| crystal | space group | case | theory | remark | result |
|---|---|---|---|---|---|
| monoclinic Rh$_{10}$RuFe | C2/m | - | PBEsol+SOC | not the ground state | electronic DOS in a window of about ±0.4 eV centered on the Fermi energy 1.267 states/eV per atom; maximum atom-resolved spin moment 2.871 μ_B; maximum absolute local orbital moment 0.069 μ_B |
| Sc6NiRu2Ir3 | C2/m | +1% uniaxial strain along [010] | DFT (r2SCAN) | - | electronic DOS in a window of about ±0.4 eV centered on the Fermi energy 0.331 states/eV per atom; strain energy 1.120 meV atom⁻¹; σ (uniaxial, tension positive) 2.129 GPa |
| Sn6SSeTe4 | P3m1 | using the Ge6SSeTe4 cell parameters | r2SCAN+rVV10 | doubtful | electronic DOS in a window of about ±0.4 eV centered on the Fermi energy 0.175 states/eV per atom |
| triclinic NbTa$_{3}$As$_{4}$O$_{4}$ | P1 | - | optPBE-vdW | - | electronic DOS in a window of about ±0.4 eV centered on the Fermi energy 0.405 states/eV per atom |
| tetragonal Zn$_{4}$Cu$_{6}$VTa | I4/mmm | [110]–[001] shear strain: +2.4% | DFT (r2SCAN) | - | electronic DOS in a window of about ±0.4 eV centered on the Fermi energy 0.472 states/eV per atom; strain energy 2.294 meV atom⁻¹; shearing stress (τ) 2.411 GPa |
| Ag6In | C2/m | - | vdW-DF2 | - | electronic DOS in a window of about ±0.4 eV centered on the Fermi energy 0.304 states/eV per atom |
| tetragonal PtPd$_{2}$V | P4/mmm | - | hybrid DFT (HSE06) | - | electronic DOS in a window of about ±0.4 eV centered on the Fermi energy 0.457 states/eV per atom; spin polarisation of the electronic states near the Fermi level 28.77 %; Γ-point frequency of the computational cell's topmost phonon branch 243.3 cm^-1; maximum atom-resolved spin moment 1.692 μ_B; excess enthalpy over a mechanical mixture of Pm$\bar{3}$m VPt$_{3}$ and Pm$\bar{3}$m VPd$_{3}$ -7.440 meV atom⁻¹ |
| tetragonal SnTa | I4/mmm | - | rVV10 | - | electronic DOS in a window of about ±0.4 eV centered on the Fermi energy 0.717 states/eV per atom |
| SrCa3Ag6Al2 | R3m | - | N12 | - | electronic DOS in a window of about ±0.4 eV centered on the Fermi energy 0.513 states/eV per atom |
| trigonal Cr$_{2}$WO$_{8}$ | P$\bar{3}$m1 | - | r2SCAN+rVV10 | - | electronic DOS in a window of about ±0.4 eV centered on the Fermi energy 0.311 states/eV per atom |
| orthorhombic B$_{5}$N$_{3}$As$_{2}$ | Amm2 | - | DFT (r2SCAN) | - | electronic DOS in a window of about ±0.4 eV centered on the Fermi energy 0.123 states/eV per atom; Γ-point frequency of the computational cell's topmost phonon branch 1430 cm^-1 |
| tetragonal TlAlGa$_{4}$Ni$_{6}$ | I4/mmm | - | rMS-RPBEl | - | electronic DOS in a window of about ±0.4 eV centered on the Fermi energy 0.430 states/eV per atom |
| orthorhombic Ga$_{4}$Sr | Fmmm | - | DFT (PBEsol) | doubtful | electronic DOS in a window of about ±0.4 eV centered on the Fermi energy 0.222 states/eV per atom |
| orthorhombic AgPSe | Pnma | - | hybrid DFT (HSE06) | - | electronic DOS in a window of about ±0.4 eV centered on the Fermi energy 0.067 states/eV per atom |
| trigonal AlNbTi$_{2}$C$_{2}$ | P3m1 | - | DFT (LDA) | - | electronic DOS in a window of about ±0.4 eV centered on the Fermi energy 0.338 states/eV per atom |
| La2Pt2Mg | C2/m | - | SG4 | - | electronic DOS in a window of about ±0.4 eV centered on the Fermi energy 0.697 states/eV per atom |
| monoclinic SnPd$_{4}$ | P2/m | - | DFT (r2SCAN) | - | electronic DOS in a window of about ±0.4 eV centered on the Fermi energy 0.481 states/eV per atom |
| Ta3Co4Rh | Cmmm | - | hybrid DFT (HSE06) | - | electronic DOS in a window of about ±0.4 eV centered on the Fermi energy 0.446 states/eV per atom; Γ-point frequency of the computational cell's topmost phonon branch 272.5 cm^-1 |
| hexagonal MoW$_{4}$NbC$_{6}$ | P$\bar{6}$m2 | - | PBEsol+SOC | - | electronic DOS in a window of about ±0.4 eV centered on the Fermi energy 0.277 states/eV per atom |
| orthorhombic Ga$_{3}$Au$_{6}$Nb$_{2}$Ta | Cmmm | - | hybrid DFT (HSE06) | - | electronic DOS in a window of about ±0.4 eV centered on the Fermi energy 0.391 states/eV per atom |
| SnCSi3 | Cm | - | hybrid DFT (HSE06) | - | electronic DOS in a window of about ±0.4 eV centered on the Fermi energy 0.085 states/eV per atom |
| MgTi2O4 | Fd-3m | +2% uniaxial strain along [001] | HSEsol | - | electronic DOS in a window of about ±0.4 eV centered on the Fermi energy 0.332 states/eV per atom; strain energy 1.832 meV atom⁻¹; σ (uniaxial, tension positive) 2.872 GPa |
| orthorhombic In$_{3}$Pd$_{3}$Pt$_{3}$Sc$_{2}$Zr | Imm2 | - | hybrid DFT (HSE06) | - | electronic DOS in a window of about ±0.4 eV centered on the Fermi energy 0.404 states/eV per atom |
| monoclinic Bi$_{3}$In$_{3}$Cd$_{3}$SeS$_{2}$ | Cm | - | BEEF-vdW | - | electronic DOS in a window of about ±0.4 eV centered on the Fermi energy 0.121 states/eV per atom |